DFT results

Experimentally, Al0.5In0.5N (alloy, wurtzite, P63mc) has an optical gap of 2.56 eV (film, sputtered on sapphire, degenerate n-type 10^20-10^21 cm-3, Burstein-Moss shifted). mBJ predicts that trigonal ordered Al₀.₅In₀.₅N (P3m1) has a calculated band-gap energy of 1.81 eV.
GGA-PBE gives P incorporated on the S sublattice (P(S)) (site 4 of 4) in rhombohedral CdZn₂S₃ (R3) (1 in 12) (remark: doubtful) a total spin moment ms of the cell of 0.483 Bohr magnetons and a largest single-site spin moment (m_max) of 0.100 Bohr magnetons.
r2SCAN+D3(BJ) predicts that Pb incorporated on the Ga sublattice (Pb(Ga)) in hexagonal ordered In₀.₅Ga₀.₅S (P6₃mc) (25% Pb) (remark: doubtful) has a calculated largest energy gap near the Fermi level of 0.270 eV.
GGA-PBE predicts that the (001) surface of NaIn (Fd-3m) (5.6 Å film) has a D(E) averaged from about 0.2 eV below to about 0.2 eV above EF of 0.629 states/eV per atom.
GGA-PBE gives the (100) surface of FeB-type TiSi (Pnma) (16.3 Å film) a D(E) averaged from about 0.2 eV below to about 0.2 eV above EF of 0.528 states/eV per atom.
GGA-PBEsol gives Mo2As3P (Cm) a density ρ of 7.756 g/cm^3, a mean nearest-neighbour distance of 2.473 Å, a unit-cell edge length a of 8.907 Å, a b lattice parameter of 3.246 Å, a cell length c of 7.630 Å and a cell angle beta (conventional cell) of 119.7 deg.
GGA-PBEsol predicts that the (0 0 1) surface of titanium nitride (TiN) (10.5 Å film) has a D(E) averaged from about 0.2 eV below to about 0.2 eV above EF of 0.417 states/eV per atom.
GGA-PBE gives Pb substituting for In in ScInAl2N4 (I-4) (under -1% of biaxial strain in the (001) plane, 1 in 4) a calculated largest energy gap near the Fermi level of 1.672 eV and a calculated energy gap between occupied and unoccupied states of 0.000 eV.
GGA-PBEsol predicts that the (1 0 0) surface of orthorhombic BiTaTe₄ (Pmn2₁) (7.8 Å film) has an ionization potential of 4.83 eV.
GGA-PBEsol predicts that Ba substituting for Cs in Cs2SeBr6 (Fm-3m) (1 in 8) (remark: doubtful) has a substitutional energy of -1.71 eV.
LDA predicts that tetragonal PbCdS₂ (P4/mmm) has a D(E) averaged from about 0.4 eV below to about 0.4 eV above EF of 0.147 states/eV per atom.
In the lab, bulk LiGaO2 (Pna21) shows a band gap of 5.2 eV. HSE06 gives the (001) surface of LiGaO2 (I41/amd) (4.3 Å film) a calculated band-gap energy of 2.58 eV.
Experiment gives Sb2Se3 (Pnma) an electron affinity of 4.15 eV. HSE06+D3(BJ) predicts that a sheet of rhombohedral Sb2Se3 (R-3m) (1 layer) has an electron affinity of 4.71 eV.
HSE06@PBE gives a two-dimensional (2D) nanosheet of tetragonal SnPb₃O₄ (I4mm) (2 layers) a calculated band-gap energy of 2.33 eV.
LAK gives F substituting for O in β-cristobalite SiO2 (I-42d) (1 in 16) a total spin moment ms of the cell of 1 Bohr magnetons and a largest single-site spin moment (m_max) of 0.162 Bohr magnetons.
PBE+D3(BJ) gives the (11-20) surface of CuPt-ordered InAlP2 (R3m) (4.0 Å film) an ionization potential of 5.76 eV.
PET-OMat-S (machine-learned potential) gives monoclinic PdPtHgTe₃ (C2/m) a cell volume per atom of 25.5 Å^3/atom.
r2SCAN+D3(BJ)-ATM gives monoclinic SnPtSe₄ (C2/m) a formation energy of -0.46 eV per atom.
GGA-PBEsol predicts that the (0 0 1) surface of B20-type manganese monogermanide (9.4 Å film) has a spin polarisation near the Fermi level of 5.42 % and a largest single-site spin moment (m_max) of 2.811 Bohr magnetons.
GGA-PBE predicts that Ni incorporated on the Co sublattice (Ni(Co)) in tetragonal Co₂ZrSi₂ (I4/mmm) (1 in 10) has a D(E) averaged from about 0.4 eV below to about 0.4 eV above EF of 0.592 states/eV per atom.
GGA-PBE predicts that the (0 0 1) surface of orthorhombic PdSn₄ (Ccce) (9.8 Å film) has a surface formation energy of 0.63 J/m2.
GGA-PBEsol gives the (110) surface of PtAgCu2 (Pmm2) (6.6 Å film) a surface formation energy of 1.41 J/m2.
rSCAN gives ScGaAl2P4 (Pm) (remark: doubtful: it includes the strain energy of another functional's geometry) a formation energy of -0.77 eV per atom.
r²SCAN gives neutral Zr on the Ta site (Zr(Ta)) (site 2 of 2) in rhombohedral ZrTa₄C₅ (R3̄m) (40-atom cell) an average outward relaxation of the first-neighbor shell around the defect of 0.049 Å and a largest displacement magnitude among host-lattice atoms of 0.052 Å.